We ran TASK on Ba3ZnP2O in P4/mmm (at 3 GPa) and found that its theoretical smallest direct gap is 1.493 eV.